Within r2SCAN+SOC, a (100) slab of Nb6VPt (space group I4/mmm, tetragonal) (4.6 Å thick layer) (remark: doubtful) is found to have an electronic density of states near the Fermi level (within about 0.2 eV) of 1.234 states/eV per atom.

Within vdW-DF2, the (110) surface of Rb2TaF2Br4 (space group C2/m) (17.8 Å film) is found to have a calculated energy gap of 0.00 eV.

Within r2SCAN+rVV10, a selenium-for-sulfur substitution (5-fold site) in CsPS3 (space group Immm, orthorhombic) (1 out of 18) is found to have a calculated largest energy gap near the Fermi level of 2.183 eV and a calculated energy gap between occupied and unoccupied states of 2.183 eV.

The (001) surface of NiWO4 (space group P21/c) (5.0 Å film) was studied in HSEsol, where its largest atomic spin magnetic moment equals 1.711 μ_B.

Within DFT (PBEsol), Nb4Mn5Al (space group P4/mmm, tetragonal) is found to have a transverse acoustic velocity vT in polycrystalline form of 3.259 km/s and an elastic Debye temperature θD of 455.8 K.

La2Co3Ir3Rh4 (space group Imm2) was studied in MACE-MPA-0 (machine-learned potential), where its volume equals 17.0 Å3/atom.

Al4Se3SCl4 (space group P3m1) was studied in r2SCAN+D3(BJ), where its calculated energy gap equals 4.15 eV.

Within r2SCAN meta-GGA, Y2ScRh3 (space group Cmmm, orthorhombic) (remark: doubtful) is found to have an electronic density of states near the Fermi level (within about 0.2 eV) of 0.373 states/eV per atom.